Computed values

At the r²SCAN+rVV10 level, the band of the Hf-Cl stretch of Cl bonded to Hf (2 modes per cell) at the reacting site after the step O-HfCl3* + H2O2 → O-HfCl2(OOH)* + HCl (earlier: HfCl4 binds at O-H and loses Cl as HCl) on α-cristobalite SiO2(101) with 4.9 single silanols per nm² (1.6 nm² cell) (remark: such values missed their lab check in r2SCAN+rVV10; the product may have lower forms; less sure, as it couples to atoms that were held) shows a harmonic wavenumber (intensity-weighted mean) of 355 cm-1 and a harmonic wavenumber with D in place of H of 345 cm-1.